Task: estimate the HISS result for interstitial oxygen near the interface between amorphous HfO2 and the underlying amorphous InGa3Zn2O8 (at a depth of 4.1 Å in amorphous HfO2 from interface 2, bonded to 2 Hf + 1 O for q = 0 and to 5 Hf for q = -2) (remark: one site in one model; shallow levels aren't counted; its depth differs with its charge).
Answer: stable charge with the Fermi level at the VBM of amorphous InGa3Zn2O8 0.00 e and stable charge with the Fermi level at the CBM of amorphous InGa3Zn2O8 -2 e